Computed values

IrCo7 (Fm-3m), same cell size and shape as IrRh7 by LDA (VWN) -> electronic DOS in a window of about ±0.2 eV centered on the Fermi energy 1.487 states/eV per atom, spin polarisation of the electronic states near the Fermi level -71.72 %, maximum local spin moment 1.935 μB
Ni2AgGe (P4/mmm) by rVV10 -> electronic DOS in a window of about ±0.2 eV centered on the Fermi energy 0.689 states/eV per atom, mean Fermi velocity ⟨vF⟩ 3.206 10⁵ m/s
PtNi2Al (I-4m2) by r2SCAN+rVV10 -> electronic DOS in a window of about ±0.2 eV centered on the Fermi energy 0.968 states/eV per atom, mean Fermi velocity ⟨vF⟩ 2.567 10⁵ m/s, spin polarisation of the electronic states near the Fermi level -69.25 %, maximum local spin moment 0.552 μB
Mg3Sc4Al (P4/mmm) by rSCAN -> electronic DOS in a window of about ±0.2 eV centered on the Fermi energy 0.871 states/eV per atom